Computed values

When VBO4 [No. 152] (element: V) is calculated with PBEsol, harmonic, the root-mean-square displacement of V along one axis at 298 K by PBEsol is 0.083 Å.